[HSE06-D3(BJ)//r²SCAN+rVV10] α-cristobalite SiO2(101) slab with 4.9 single Si–OH groups per square nanometer of surface, reaction O-H* + B(OMe)3 → O-B(OMe)2* + MeOH (first ligand exchange), 1.63 nm² cell (remark: r2SCAN+rVV10 missed its lab check on barriers): ΔE‡ relative to the adsorbed reactants = 1.19 eV, transition-state energy relative to the separated reactants = 0.25 eV, reverse activation energy relative to the adsorbed products = 0.99 eV, maximum rise in energy from any state to a later one on the full reaction and desorption profile = 1.19 eV
[r²SCAN+rVV10] β-Si3N4(0001) with 6.0 NH2 and 6.0 NH per nm², reaction N-H* + SbCl3 → N-SbCl2* + HCl (first ligand exchange), 1.50 nm² cell (remark: this method missed its lab check on barriers; a higher saddle may lie on the way; no saddle was found): activation energy with respect to the adsorbed reactant = 1.65 eV
[r²SCAN+rVV10] clean a-Al2O3 surface, etch step CH3Cl(g) → CH3 (on 1 O) + Cl (on 1 Al), with the surface's O-Al and O-Al formed, and O-Al parted (CH3Cl breaking its C-Cl bond), 1.11 nm² cell (remark: not checked against measurements; one patch of a glass that a learned potential made): reaction barrier measured from the adsorbed initial state = 0.97 eV, transition-state energy relative to the separated reactants = 0.12 eV, backward barrier = 1.75 eV
[HSE06-D3(BJ)//r²SCAN+rVV10] clean GaSb(110), reaction PH3(g) → PH2* + H* (dissociative adsorption; PH2 goes to the Ga atom and H to the Sb atom) at two bonded surface atoms (bare Ga and bare Sb), 1.58 nm² cell (remark: r2SCAN+rVV10 missed its lab check on barriers): activation energy with respect to the adsorbed reactant = 1.53 eV, transition-state energy relative to the separated reactants = 0.57 eV, reverse activation barrier E_a(rev) = 0.73 eV
[RPBE//r²SCAN+rVV10] (100) face of β-ZrF4, ligand transfer F* + SiCl4 → Cl* + SiFCl3, which hands Cl to a top Zr atom (originally bonded to 6 F; already with 2 Cl in place of as many F), 1.54 nm² cell (remark: r2SCAN+rVV10 missed its lab check on barriers): reaction barrier with respect to the adsorbed reactant = 1.95 eV, transition-state energy relative to the separated reactants = 2.46 eV, reverse activation energy from the adsorbed products = 0.93 eV
[HSE06-D3(BJ)//r²SCAN+rVV10] H-passivated Si(100)-(2×1), each dimer atom bonded to one H, reaction Si-H* + VOCl3 → Si-VOCl2* + HCl (ligand exchange on a hydrogen-ended surface), 1.18 nm² cell (remark: not checked against measurements): activation energy with respect to the adsorbed reactant = 1.25 eV, transition-state energy relative to the separated reactants = 0.73 eV, reverse activation energy from the adsorbed products = 0.21 eV
[rev-vdW-DF2//r²SCAN+rVV10] clean (111) surface of germanium in its 2×2 adatom reconstruction, reaction PCl3(g) → PCl2* + Cl* (dissociative adsorption; PCl2 goes to the Ge adatom and Cl to the Ge rest atom) at an adatom and the nearest rest atom (bare Ge and bare Ge), 1.66 nm² cell (remark: r2SCAN+rVV10 missed its lab check on barriers; a barrierless path may exist): activation energy with respect to the adsorbed reactant = 0.71 eV, transition-state energy relative to the separated reactants = 0.14 eV, reverse activation barrier E_a(rev) = 1.46 eV, overall energy barrier (largest rise from any state to a later one) = 0.71 eV
[HSE06-D3(BJ)//r²SCAN+rVV10] AlN(10-10) fully covered by NH2 on the top Al sites and H on the top N sites, one per site, reaction N-AlMe2* + NH2 → N-AlMe(NH2)* + Me (ligand's substitution by a radical; following N-H* + AlMe3 → N-AlMe2* + CH4; the grafted Al is bonded to one N and one NH2 of the surface), 0.93 nm² cell (remark: not checked against measurements): activation energy with respect to the adsorbed reactant = 1.04 eV, transition-state energy relative to the separated reactants = 0.69 eV, reverse activation energy from the adsorbed products = 2.12 eV
[HSE06-D3(BJ)//r²SCAN+rVV10 with a ωB97M-V cluster correction] Si0.5Ge0.5(100)-(2×1), with one H on each dimer atom, etch step (*Si)2SiH2 → the surface without it + SiH2(g) (SiH2 leaving; once the site has reacted with 1 H2), at the Si that starts bonded to H at 1.49, H at 1.49, Si at 2.35 and Si at 2.35 Å, whose 2.35 Å bond breaks, 1.22 nm² cell (remark: r2SCAN+rVV10 missed its lab check on barriers; no saddle was found; one random arrangement of the alloy): activation energy = 4.85 eV
[rev-vdW-DF2 on r²SCAN+rVV10 geometries] glassy GeSe2, reaction Ge-Se + HF → Ge-F + H-Se of one molecule with one Ge-Se bond, mean over 3 typical bonds (remark: barely checked against measurements; a learned potential made the glass; probably about 0.2 eV too low, to judge by coupled cluster on molecules; a higher saddle may lie on the way): barrier to reaction from the molecule's energetically most favourable state beside the bond = 1.24 eV
[HSE06-D3(BJ)//r²SCAN+rVV10] hydroxylated (111) surface of bixbyite-type Y2O3, bearing 3.1 bridging OH groups per square nanometre, reaction O-Y(MeCp)2* + H2O → O-Y(MeCp)(OH)* + MeCpH (co-reactant's ligand exchange; following O-H* + Y(MeCp)3 → O-Y(MeCp)2* + MeCpH; the grafted Y is bonded to one O and one OH of the surface), 1.94 nm² cell (remark: r2SCAN+rVV10 missed its lab check on barriers; the barrier may be largely the molecule's release from another site): activation energy with respect to the adsorbed reactant = 1.10 eV, transition-state energy relative to the separated reactants = 0.08 eV, reverse activation energy from the adsorbed products = 0.29 eV
[rev-vdW-DF2//r²SCAN+rVV10] hydroxylated hexagonal La2O3(0001) surface with 10.0 OH/nm², reaction OH* + tBuOH → OtBu* + H2O (surface group's replacement), 1.20 nm² cell (remark: not checked against measurements; no saddle was found; the barrier may be largely the molecule's release from another site; the product isn't quite the equation's): activation energy with respect to the adsorbed reactant = 1.12 eV